[PBEsol] HfAgCuIn (space group F-43m): electronic DOS in a window of about ±0.2 eV centered on the Fermi energy = 0.341 states/eV per atom, average band velocity magnitude at EF = 7.116 10⁵ m/s, Voigt–Reuss–Hill shear modulus = 37.48 GPa, E_Hill = 102.6 GPa, stiffness matrix element C11 = 150.5 GPa, stiffness matrix element C12 = 119.8 GPa
[r2SCAN+SOC] WAl₄ (space group I4/m): electronic DOS in a window of about ±0.2 eV centered on the Fermi energy = 0.462 states/eV per atom
[WC] La₂CdSi (space group Fm-3m): electronic DOS in a window of about ±0.2 eV centered on the Fermi energy = 0.755 states/eV per atom, average band velocity magnitude at EF = 3.374 10⁵ m/s
[TM] Ta2AuAl (space group Cmm2): electronic DOS in a window of about ±0.2 eV centered on the Fermi energy = 0.510 states/eV per atom, average band velocity magnitude at EF = 3.976 10⁵ m/s
[HISS] Nb2CN (space group Pmmn): electronic DOS in a window of about ±0.2 eV centered on the Fermi energy = 0.337 states/eV per atom
[N12] WPt2Ni (space group I-4m2), on the lattice of TaPt2Ni: electronic DOS in a window of about ±0.2 eV centered on the Fermi energy = 0.693 states/eV per atom, average band velocity magnitude at EF = 3.747 10⁵ m/s, max. atomic spin moment ms = 0.000 μ_B
[rev-vdW-DF2] LaIrGe₂Sn (space group I4mm): electronic DOS in a window of about ±0.2 eV centered on the Fermi energy = 0.353 states/eV per atom, Voigt–Reuss–Hill shear modulus = 32.81 GPa, E_Hill = 87.93 GPa, stiffness matrix element C11 = 150.0 GPa, stiffness matrix element C12 = 68.12 GPa, stiffness matrix element C13 = 62.34 GPa
[r2SCAN] TiVMo₂O₆ (space group R3), +3.6% biaxial strain in (0001), no Poisson relaxation (remark: doubtful: the cells may be in different spin or electronic states, so their differences needn't come from the stated change): electronic DOS in a window of about ±0.2 eV centered on the Fermi energy = 0.291 states/eV per atom, spin polarization around the Fermi energy = 45.51 %, max. atomic spin moment ms = 1.611 μ_B, E_strain = 85.79 meV per atom, mean in-plane normal stress in the tension-positive convention = 12.32 GPa
[WC] IrAlCu₂ (space group P4mm): electronic DOS in a window of about ±0.2 eV centered on the Fermi energy = 0.305 states/eV per atom, average band velocity magnitude at EF = 6.111 10⁵ m/s
[r2SCAN] Ta₂WV₂C₅ (space group P3m1): electronic DOS in a window of about ±0.2 eV centered on the Fermi energy = 0.749 states/eV per atom
[AM05] PbGe4 (space group R3m): electronic DOS in a window of about ±0.2 eV centered on the Fermi energy = 0.103 states/eV per atom
[TM] PrYO₂ (space group R-3m): electronic DOS in a window of about ±0.2 eV centered on the Fermi energy = 0.641 states/eV per atom, average band velocity magnitude at EF = 1.317 10⁵ m/s, spin polarization around the Fermi energy = 69.49 %, max. atomic spin moment ms = 1.900 μ_B
[rev-vdW-DF2] AgCu₅ (space group P4/mmm), P = 20 GPa: electronic DOS in a window of about ±0.2 eV centered on the Fermi energy = 0.279 states/eV per atom
[r2SCAN+rVV10] Co₂AlSi₂ (space group P-3m1), +1.5% biaxial strain in (10-10), no Poisson relaxation: electronic DOS in a window of about ±0.2 eV centered on the Fermi energy = 0.292 states/eV per atom
[optB88-vdW] LaZnAl (space group P4/nmm): electronic DOS in a window of about ±0.2 eV centered on the Fermi energy = 0.839 states/eV per atom
[HSE06] Ta₈Au (space group I4/mmm): electronic DOS in a window of about ±0.2 eV centered on the Fermi energy = 0.566 states/eV per atom
[r2SCAN] LuSbS (space group I4/mmm): electronic DOS in a window of about ±0.2 eV centered on the Fermi energy = 0.045 states/eV per atom, Voigt–Reuss–Hill shear modulus = 38.14 GPa, E_Hill = 98.86 GPa, stiffness matrix element C11 = 140.5 GPa, stiffness matrix element C12 = 87.29 GPa, stiffness matrix element C13 = 25.53 GPa
[PBEsol] MgTiGa₂ (space group P4/mmm): electronic DOS in a window of about ±0.2 eV centered on the Fermi energy = 0.371 states/eV per atom, average band velocity magnitude at EF = 5.277 10⁵ m/s, Voigt–Reuss–Hill shear modulus = 66.24 GPa, E_Hill = 160.5 GPa, stiffness matrix element C11 = 174.0 GPa, stiffness matrix element C12 = 35.42 GPa
[r2SCAN] LaGa₃Al₄ (space group P4/mmm): electronic DOS in a window of about ±0.2 eV centered on the Fermi energy = 0.351 states/eV per atom
[HSE06] La₂PtAu (space group P4/mmm) (remark: doubtful): electronic DOS in a window of about ±0.2 eV centered on the Fermi energy = 0.670 states/eV per atom, average band velocity magnitude at EF = 6.175 10⁵ m/s
[PBEsol] Au₅Ag (space group P4/mmm) (remark: doubtful): electronic DOS in a window of about ±0.2 eV centered on the Fermi energy = 0.253 states/eV per atom
[MS2] B2 cobalt aluminide (space group Pm-3m), (111) plane strained biaxially by +2%: electronic DOS in a window of about ±0.2 eV centered on the Fermi energy = 0.414 states/eV per atom, average band velocity magnitude at EF = 2.590 10⁵ m/s, E_strain = 10.79 meV per atom, mean in-plane normal stress in the tension-positive convention = 8.648 GPa
[rev-vdW-DF2] FeB-type titanium monosilicide: electronic DOS in a window of about ±0.2 eV centered on the Fermi energy = 0.306 states/eV per atom
[optPBE-vdW] orthorhombic SrCuO₂, (010) plane strained biaxially by -2% (remark: doubtful: a missing or small moment may come from starting with too little spin, or none): electronic DOS in a window of about ±0.2 eV centered on the Fermi energy = 0.186 states/eV per atom